With r²SCAN, we obtain for rhombohedral AgNi₈Sc₃ (space group R3m, No. 160) a net spin moment of 0.04 μ_B/atom.